{"compound": "thermal ALD of ruthenium films on Ru(10-15) from the trimethylenemethane complex Ru(tmm)(CO)3 with O3 as the second reactant", "system": "doses: 10 Pa for 2 s then 100 Pa for 10 s, with 5 s purges, tmm: trimethylenemethane", "method": "a mean-field microkinetic model on r2SCAN+rVV10//rev-vdW-DF2 (worse than guessing on published processes)", "remark": "this model missed its lab check; every site acts as a step edge in the model; the precursor already loosens a ligand as it lands; the model has no sink for the precursor's carbon, so any that stays limits growth; saturation is unsure, as dense layers rebuild the surface; no growth of Ru, with solid RuO2 favoured; that may be false, as this functional puts deposition too far uphill", "net Ru GPC at 100 °C [atoms/nm²]": 0.00}